Task: estimate the PBEsol result for a 2D sheet of InGa₅Se₄S₂.
Answer: mixing energy relative to isostructural In₃Se₂S and Ga₃Se₂S sheets 9.416 meV/atom